Calculated properties

[PBEsol (partly with r2SCAN force constants) + T-matrix and Boltzmann transport] 4H-SiC, Ge substitutional on C (Ge(C)), 4H polytype, hexagonal (h) C site, neutral, 1e20 defects/cm³, 300 K, relaxation-time approximation (remark: the same calculation in r2SCAN missed its lab check): phonon frequency (below which 50% of the heat is carried) = 2.6 THz, phonon mean free path (below which 50% of the heat is carried) = 1500 nm